Calculated properties

Within RPBE on r2SCAN geometries, Sb migration by the vacancy mechanism in Ti2N (P42/mnm) (on Ti's site, paired with a vacancy of Ti, rich limits set by the pure elements or spontaneous vacancies, ignoring other compounds) (remark: the same calculation in r2SCAN missed its lab check; may not be converged with the cell's size; diffusion in real samples may be far faster) is found to have an Ea for diffusion, equilibrium cv, Ti-rich of 3.85 eV and an Ea for diffusion, equilibrium cv, N-rich of 2.08 eV. InP (P63mc) (wurtzite structure, in shear on (0001) along [2-1-10], other stresses relaxed) was studied in DFT (r2SCAN), where its d(In–P) of the most stretched bond at shear strain γ = 17.5% equals 2.590 Å, its d(In–P) of the most stretched bond at shear strain γ = 21% equals 2.601 Å, its d(In–P) of the most stretched bond at shear strain γ = 24.5% equals 2.613 Å, its d(In–P) of the most stretched bond at shear strain γ = 28% equals 2.628 Å, its d(In–P) of the most stretched bond at shear strain γ = 31.5% equals 2.643 Å and its d(In–P) of the most stretched bond at shear strain γ = 33.2% equals 2.652 Å. Cleavage through a sheet of Pt on Co sites in the (0001) plane of Co (P63/mmc) (4.78 Pt per nm² or 1 per 4 primitive cells of the plane, neutral cell, cut between atomic planes 1.98 Å apart) was studied in DFT (PBEsol), where its rigid-body separation energy E_sep at a crack opening of 0.25 Å equals 0.416 J m-2, its rigid-body separation energy E_sep at a crack opening of 0.45 Å equals 1.055 J m-2, its rigid-body separation energy E_sep at a crack opening of 0.52 Å equals 1.298 J m-2, its rigid-body separation energy E_sep at a crack opening of 0.65 Å equals 1.742 J m-2, its rigid-body separation energy E_sep at a crack opening of 0.9 Å equals 2.520 J m-2 and its rigid-body separation energy E_sep at a crack opening of 1.4 Å equals 3.638 J m-2. Within binary-encounter-Bethe (BEB) theory on G0W0 levels//ωB97X-D3(BJ), gaseous TaCl4(OtBu) (name: (tert-butoxo)tetrachlorotantalum) (remark: not checked against measurements) is found to have a ⟨σ_ion v⟩ for Maxwellian electrons at kT_e = 2 eV of 5.3e-16 m³/s, a ⟨σ_ion v⟩ for Maxwellian electrons at kT_e = 3 eV of 5.2e-15 m³/s, a ⟨σ_ion v⟩ for Maxwellian electrons at kT_e = 5 eV of 3.8e-14 m³/s and a ⟨σ_ion v⟩ for Maxwellian electrons at kT_e = 10 eV of 2.1e-13 m³/s. Within HSEsol, a complex of a scandium atom occupying a hafnium lattice site and a hydrogen interstitial defect (Sc_Hf–H_i) in monoclinic HfO2 (P21/c) (in its lowest form at each charge) (remark: not checked against measurements) is found to have an algebraically smallest eigenvalue of Pij, the elastic dipole tensor, in the 0 charge state (positive if the crystal expands) of -2.2 eV, a second-largest principal component of the elastic dipole tensor for charge state 0 (positive if the defect expands the lattice) of -0.6 eV and a maximum eigenvalue of the elastic dipole tensor Pij for q = 0 (positive = expansive) of 2.6 eV. a substrate-free Hf0.5Zr0.5O2 film with a thickness of 10 cation layers, cut parallel to the (111) plane of the polar Pca21 crystal (polar axis c, Hf and Zr in alternate planes, with 4 H2O taken up on each face and 1 × (H⁺ taken off on the positive face and H⁺ added on the negative face) per 45 Å² cell) was studied in LDA on r2SCAN+rVV10 geometries (remark: not checked against measurements), where its specific surface energy (mean of both faces, relative to the crystal and free H2O at 0 K) equals -0.7 J m-2, its ΔE vs. bulk m-phase (P21/c) and free H2O at 0 K equals -60.9 meV per cation, its E(parent bulk) − E(monoclinic P21/c bulk) equals 43.3 meV per cation and its energy change per cell on H2O uptake, relative to the bare film (negative if favourable) equals -14.051 eV. Within HSE06 (relaxed in HSE06) + transition-state theory with r2SCAN prefactors, H interstitial in an amorphous In-Sb mixed oxide (In:Sb = 5:1 by moles of metal) (mean over sites) (remark: a learned potential made the glass; not checked against measurements; only 4 of 12 sites gave a value; a larger cell would probably lower r2SCAN's barrier at most sites) is found to have a log10 rate constant (s⁻¹) at 100 °C for transfer of H from metal to oxygen forming OH, lowest-barrier path, charge state -1 of 4.4, a log10 rate constant (s⁻¹) at 250 °C for transfer of H from metal to oxygen forming OH, lowest-barrier path, charge state -1 of 6.9 and a log10 rate constant (s⁻¹) at 400 °C for transfer of H from metal to oxygen forming OH, lowest-barrier path, charge state -1 of 8.3. Within DFT (r2SCAN), a complex of a beryllium atom occupying a gallium lattice site and a silicon atom occupying a gallium lattice site (BeGa–SiGa) in GaAs (charge 0, Cs symmetry, local vibrational mode: the 2nd highest of 6) is found to have a harmonic vibrational wavenumber of 469 cm⁻¹ and a harmonic vibrational frequency (64-site supercell, single k-point) of 467 cm⁻¹. H–I bond scission of HI* to H* + I* over the Si termination of CoSi2(111) was studied in r2SCAN+rVV10//rev-vdW-DF2 (remark: not checked against measurements), where its surface reaction energy ΔE, each adsorbate in its own cell equals -1.77 eV. Within hybrid DFT (HSE06), an O vacancy occupied by a single H atom in a-SnO2 (mean over 3 sites with 2 Sn around the site, Fermi level at the conduction band minimum, against ½O2 and ½H2) (remark: a learned potential made the glass; not checked against measurements; some of its traps are shallow in r2SCAN, and may ionise in a larger cell; at some sites another trap is over 1 eV lower) is found to have a ΔEf (charge -1) of 3.51 eV. Within r2SCAN with HSE06 band edges, interstitial Pt in InAl3As4 (P-43m) (an ordered alloy, in the growth that favours it most, with chemical potentials relative to the elements of -1.24 eV for Pt) (remark: a lower state may be missing; the defect may not keep this charge in a larger cell; an unsure finite-size correction; not checked against measurements) is found to have a defect formation energy of the +3 charge state for EF at the valence band edge of 2.85 eV. An osmium atom occupying an iridium lattice site (OsIr) in IrO2 (P42/mnm) was studied in RPBE on r2SCAN geometries (remark: not checked against measurements), where its defect formation energy of dissolved Os, chemical potentials fixed by bulk Os and bulk Ir equals -0.52 eV. Within harmonic transition-state theory on rev-vdW-DF2, the reaction Ru(acac)2(CO)2* → Ru(acac)(CO)2* + acac* on Ru(0001) precovered with 13.2 Al per nm² (1.59 nm² cell, acac: acetylacetonate) (remark: this method missed its lab check on clean surfaces' barriers; the surface itself rearranges; the search may have missed a lower arrangement of the layer; may be too fast, as any rise to the separated fragments isn't counted) is found to have a base-10 logarithm of the forward reaction rate constant in s⁻¹ at 200 °C of 3.5, a base-10 logarithm of the forward reaction rate constant in s⁻¹ at 300 °C of 5.2, a base-10 logarithm of the forward reaction rate constant in s⁻¹ at 400 °C of 6.3 and a log10 of the reaction probability per gas-surface collision at 300 °C of 0.0. The band of the Si-O stretch of OH bonded to Hf and Si (one mode per cell) at the reacting site after the step Hf-O-H* + InMe3 → Hf-O-InMe2* + CH4 (earlier: HfCl4 binds at O-H and loses Cl as HCl, then H2O replaces the grafted group's Cl with OH, releasing HCl (three times)) on α-cristobalite SiO2(101) surface with 4.9 single silanol groups per nm² (1.6 nm² cell) was studied in r2SCAN+rVV10 (remark: such values missed their lab check in r2SCAN+rVV10; the product may have lower forms), where its ω_harm equals 861 cm⁻¹ and its harmonic wavenumber with deuterium substituted for hydrogen equals 866 cm⁻¹. Within a mean-field microkinetic model on optB88-vdW//rev-vdW-DF2 (worse than guessing on published processes), thermal ALD of Al3Ti on Al-terminated Al3Ti(110) from Ti(N(CH3)2)2Cl2, then AlH(CH3)2 (doses: 10 Pa for 2 s then 100 Pa for 10 s, with 5 s purges) (remark: this model missed its lab check; growth from the precursor alone may be false; the model has no sink for the precursor's carbon, so any that stays limits growth; saturation is unsure, as dense layers rebuild the surface; the cycles deposit an excess of the co-reactant's metal, off the film's composition, with solid AlN favoured; the co-reactant alone keeps depositing its own metal; not yet steady) is found to have a net number of Ti atoms deposited per unit area per cycle at 200 °C of 1.2 atoms/nm². A surface Al atom (bonded to F and 3 N; 1.8 Å below the adsorbate-free surface's top heavy atom; Al-F 1.66 Å, Al-N 1.88 to 1.91 Å) beside intact adsorbed Hf(NMe2)4 on AlN(0001) with 0.75 F per top-layer Al atom (coverage 1.00 per nm²) was studied in r2SCAN ΔSCF on r2SCAN+rVV10 geometries (remark: its lab check passed, but had no case like this; the slab has an unscreened polarization field; partly dissociated, with a bond stretched by over 18%; a bond of the surface opens), where its relaxation contribution to the Al 2p3/2 chemical shift with respect to the substrate peak equals 0.35 eV. A Ga atom (bonded to 4 O; 3.59 Å from the defect) at interstitial H (charge -1; as a hydroxyl; nearest metals Ga at 2.4 Å, In at 2.8 Å, Ga at 2.9 Å, Ga at 3.1 Å and Ga at 3.4 Å) in amorphous In-Ga oxide (In:Ga = 1:2) was studied in DFT (r2SCAN) (remark: not checked against measurements; a learned potential made the glass; metals trap two of the electrons, and in HSE06 such forms are almost never as stable as charge +1; without the cell's charged background, about 0.2 eV higher per unit of positive charge; with the core hole its sign may differ), where its Ga 1s XPS binding energy shift (initial-state approximation) referenced to the mean of all Ga sites in the defect-free film equals 0.10 eV and its Ga 1s binding energy shift without final-state effects, relative to the same atom in the absence of the defect equals 0.00 eV. Pt (Fm-3m) (in tension along [111], other stresses relaxed) was studied in DFT (PBEsol) (remark: sensitive to the electronic smearing; past the first instability in r2SCAN), where its σ_true (tension, ε = 5%) equals 9.44 GPa, its σ_true (tension, ε = 7.5%) equals 13.8 GPa, its σ_true (tension, ε = 10%) equals 17.7 GPa, its σ_true (tension, ε = 12.5%) equals 21.0 GPa, its σ_true (tension, ε = 15%) equals 23.5 GPa and its σ_true (tension, ε = 17.5%) equals 25.3 GPa. Vanadium (V, which isn't a vacancy) on Si's site in zinc-blende SiGe (F-43m) (an ordered alloy, charge -1, spin 1, about Td symmetry, nucleus: Si with 4 Ge at 2.39 to 2.40 Å, 7.87 Å from the atom with the most spin, mean of 12 alike) was studied in hybrid DFT (HSE06) (remark: the isotropic part lacks core polarization), where its isotropic hyperfine interaction with the ²⁹Si nucleus equals 1.18 MHz and its anisotropic ²⁹Si hyperfine constant b (A∥ = a + 2b) equals 0.18 MHz. Within PW6B95-D3(BJ)//ωB97X-D3(BJ), the protolytic elimination of HF from RhF5I + HI to form RhF4I2 in the gas phase (remark: the same calculation in ωB97M-V missed its lab check on transition metals' reaction enthalpies; spin-contaminated; a ground state's spin is unsure; a species has a lower, rearranged form) is found to have a reaction enthalpy ΔHr (298 K) of -162.9 kJ mol⁻¹. Vacancy-mediated indium diffusion on the tantalum sublattice in bcc Ta (path: the lowest for long-range travel) was studied in DFT (PBEsol) (remark: a rival form or path lies close; a doubtful electronic state; this method missed its lab check), where its diffusion barrier at -1.5% volume change under isotropic (hydrostatic) strain equals 0.954 eV, its diffusion barrier at +1.5% volume change under isotropic (hydrostatic) strain equals 0.945 eV, its migration energy at -2% biaxial strain in the (110) plane for the most favorable orientation equals 0.876 eV, its migration energy at +2% biaxial strain in the (110) plane for the most favorable orientation equals 0.820 eV, its migration energy at -1% strain under uniaxial stress along [100], most favorable orientation equals 0.941 eV and its migration energy at +1% strain under uniaxial stress along [100], most favorable orientation equals 0.934 eV. Within RPBE//rev-vdW-DF2, the reaction MoHCp(CO)3* → MoHCp(CO)2* + CO* on Mo(110) precovered with 11.4 O per nm² (1.75 nm² cell) (remark: a bond is so stretched that an adsorbate may be little more than its pieces; it may split as it lands; the layer has a lower arrangement that the search missed) is found to have an activation barrier relative to the adsorbed reactant of 0.47 eV. interstitial Cl near the interface of amorphous HfO2 on amorphous InGaZn4O7 (3.2 Å into the amorphous InGaZn4O7 from interface 2, bonded to 3 Hf + 1 In + 1 Zn at charge +3, bonded to 2 Zn at charge -1, Fermi level at the VBM of amorphous InGaZn4O7, against Cl2 molecules) was studied in DFT (r2SCAN) (remark: one site in one model; not checked against measurements), where its ΔEf, charge state 0 equals 1.28 eV and its ΔEf, charge state -1 equals 1.96 eV. the MoCl5 adsorbate on a tetragonal MoSi2(112) slab with Si termination and a pre-existing Cl adlayer of 6.5 atoms nm⁻² (1.24 nm² cell) was studied in RPBE//rev-vdW-DF2 (remark: the same calculation in rev-vdW-DF2 missed its lab check on clean surfaces; the surface itself rearranges; the layer rearranges into a higher form than its reference, and a lower one may exist; an adsorbed state may be short-lived; may include a further rebuilding of the surface), where its surface binding energy of the adsorbate, Eb (negative if bound) equals 0.40 eV. gaseous Al2(C9H14N2)2(Me)2 (C9H14N2 has SMILES CC(C)(C)[N-]Cc1ccc[n-]1) (from the crystal with space group P21/c, 4 formula units per primitive cell) was studied in rev-vdW-DF2, where its magnitude of the molecular dipole equals 1.21 D, its Al-N bond length (avg.) equals 1.944 Å and its Al-C bond length (avg.) equals 1.961 Å. the saddle point for the gas-phase Pt(CH3)2(CO)2 + HCOOH → Pt(HCOO)(CH3)(CO)2 + CH4 protonolysis reaction (singlet path) was studied in ωB97X-D3(BJ), where its distance between the H and C atoms of the bond being made equals 1.26 Å and its MBO(H···C) for the bond being formed equals 0.57. gaseous As(NH2)(NHtBu)2 (name: aminobis(tert-butylamino)arsine) was studied in binary-encounter-Bethe (BEB) theory on Hartree-Fock orbitals with an ωB97M-V threshold (remark: not checked against measurements), where its ⟨σ_ion v⟩ for Maxwellian electrons at kT_e = 2 eV equals 8.8e-16 m³/s, its ⟨σ_ion v⟩ for Maxwellian electrons at kT_e = 3 eV equals 6.1e-15 m³/s, its ⟨σ_ion v⟩ for Maxwellian electrons at kT_e = 5 eV equals 3.9e-14 m³/s and its ⟨σ_ion v⟩ for Maxwellian electrons at kT_e = 10 eV equals 2.1e-13 m³/s. Within DFT (r2SCAN), an O atom (bonded to 1 In and 3 Zn; to 4 Zn without the defect; 2.71 Å from the defect) at an O vacancy holding one H (charge +1; as H on metal; the missing O was bonded to 1 Ga and 2 Zn; nearest metals Ga at 1.8 Å, Zn at 1.9 Å, Zn at 2.1 Å, Zn at 2.9 Å and Ga at 3.3 Å) in amorphous In-Ga-Zn oxide (In:Ga:Zn = 2:1:3) (remark: not checked against measurements; a learned potential made the glass; without the cell's charged background, about 0.2 eV higher per unit of positive charge; with the core hole its sign may differ) is found to have an O 1s XPS binding energy shift (initial-state approximation) referenced to the mean of all O sites in the defect-free film of -0.07 eV and an O 1s binding energy shift without final-state effects, relative to the same atom in the absence of the defect of 0.19 eV. An ordered monolayer of the amine C12H27N (R-NH2 → RNH2*, R = dodecyl) on Rh(111) (clean surface) (4.02 molecules per nm², 1 per cell) was studied in rev-vdW-DF2, where its number of gauche dihedrals in the tail chains equals 0 per cell, its mean number of surface anchoring bonds equals 1 per molecule and its N(molecule)–Rh(surface) bond length equals 2.15 Å. Within r2SCAN+rVV10, the band of the S-H stretch of hydrogen-bonded SH2 bonded to Zn (the higher in wavenumber of 2 such; one mode per cell) at the reacting site before the step S-H* + HfCl4 → S-HfCl3* + HCl on ZnS(110) (B3 structure) with a partially dissociated H2S layer (1:1 with surface Zn, one-third present as SH + H) (1.2 nm² cell) (remark: rough for a hydrogen-bonded group) is found to have a Morse-corrected vibrational frequency of 2079 cm⁻¹. the aqueous cleavage of the Si-Ge bond of SiH2(GeH3)-GeH3 (a cluster model of SiGe) by F⁻ (6 further explicit waters, etchant at 1 mol/L, associative path) was studied in r2SCAN-D4/SMD//B3LYP-D4 (remark: this method missed its lab check; the change with temperature is unreliable; ωB97M-V's barriers for Ge and SiGe are far above those from measured etch rates), where its log10 of the Eyring rate constant per bond (s⁻¹) at 80 °C and 1 M etchant equals 0.3. aqueous OH⁻ attack on the Si-H bond of Si(SiH3)2(OH)-H, a cluster model of silicon, in the presence of N(CH3)4⁺ (3 further explicit waters, etchant at 1 mol/L, its parts already together, associative path) was studied in LC-ωPBE-D3(BJ)/SMD//B3LYP-D4 (remark: this method missed its lab check; rough, as its top isn't a saddle), where its effective activation Gibbs energy at 25 °C (maximum rise above the lowest preceding minimum, reactants included) equals 61.7 kJ mol⁻¹ and its log₁₀(k_TST/s⁻¹) per bond (25 °C, [preassociated etchant] = 1 M) equals 2.0.